crystal & symmetry & method & remark & ΔE$_{mix}$ vs. Fm$\bar{3}$m Ir and Fm$\bar{3}$m Ag [meV per atom] \\
\hline
AgIr & No. 123 & PBE & doubtful: the cell and its end members may not have kept one structure & 560.2 \\